In2GaAs3 (010) (Cc), 6.3 Å slab by PBEsol → mean NN distance 2.504 angstrom, film thickness measured between the outermost atomic centers 4.781 angstrom, shortest interatomic distance 2.433 angstrom
δ-HfN (001), 9.1 Å slab by PBE → mean NN distance 2.209 angstrom, film thickness measured between the outermost atomic centers 6.928 angstrom, shortest interatomic distance 2.140 angstrom
InGaSb2 (11-20) (P3m1), 9.1 Å slab by PBE → mean NN distance 2.724 angstrom, film thickness measured between the outermost atomic centers 7.628 angstrom, shortest interatomic distance 2.655 angstrom
LiScS2 (11-20) (P-6m2), 13.0 Å slab by PBEsol → mean NN distance 2.465 angstrom, film thickness measured between the outermost atomic centers 11.64 angstrom, shortest interatomic distance 2.370 angstrom
MnCoB4 (110) (Pmm2), 4.7 Å slab by PBEsol (remark: doubtful) → mean NN distance 1.773 angstrom, film thickness measured between the outermost atomic centers 3.039 angstrom, shortest interatomic distance 1.658 angstrom
AuCu5, (001) film, around 13 Å thick, {111} surface in the parent cubic setting, substitutional Zn on the outermost Cu sites by PBE → mean NN distance 2.597 angstrom, thickness d from the bottommost to the topmost atom 11.36 angstrom, nearest-neighbour separation between a substitutional atom and the host film 2.814 angstrom
rock-salt ZrC (001) (Fm-3m), 14.1 Å slab by PBE → mean NN distance 2.303 angstrom, film thickness measured between the outermost atomic centers 11.74 angstrom, shortest interatomic distance 2.240 angstrom
Na3VO4 (100) (I-42m), 5.0 Å slab by PBEsol → mean NN distance 1.876 angstrom, film thickness measured between the outermost atomic centers 3.652 angstrom, shortest interatomic distance 1.690 angstrom
C54 TiGe2 (100), 5.0 Å slab by PBEsol → mean NN distance 2.512 angstrom, film thickness measured between the outermost atomic centers 3.458 angstrom, shortest interatomic distance 2.464 angstrom
Mo3InSe3 (0001) (P63/m), 11.2 Å slab by PBEsol → mean NN distance 2.644 angstrom, film thickness measured between the outermost atomic centers 9.033 angstrom, shortest interatomic distance 2.470 angstrom
InAlTe3 (R-3), (0001) surface, 13.0 Å film by PBEsol → mean NN distance 2.816 angstrom, film thickness measured between the outermost atomic centers 9.981 angstrom, shortest interatomic distance 2.759 angstrom
ZrGe (100) (Pnma), 14.0 Å slab by PBEsol → mean NN distance 2.658 angstrom, film thickness measured between the outermost atomic centers 12.31 angstrom, shortest interatomic distance 2.591 angstrom